Simulation summary

We ran r2SCAN+DMFT at 600 K with a fixed double counting, paramagnetic on CaV3O6 in C2 (double counting: fixed, bands: r2scan, kelvin: 600) and found that its energy gap from paramagnetic DMFT is 0.0 eV, its DMFT long-time local moment along one axis in the paramagnetic state, maximum over sites is 1.78 Bohr magnetons and its max. local √⟨m_z²⟩ (DMFT) is 2.08 Bohr magnetons.
We ran r2SCAN+rVV10 on the (101) Fe2AuGaTe4 surface in I-42m (remark: may be polar) and found that its surface energy γ is 0.5 J/m2.
When Ce2Cu2Hg in Cmmm is calculated with HSE (remark: the magnetic order is undecided), the maximum on-site magnetic moment is 1.02 Bohr magnetons, the magnetisation μ0M is 0.00 T and the FM stabilisation energy against the most favourable competing order is -3 meV per magnetic atom.
When P4S10 in P-1 is calculated with r2SCAN+D4, the mean atomic volume is 25 Å^3/atom.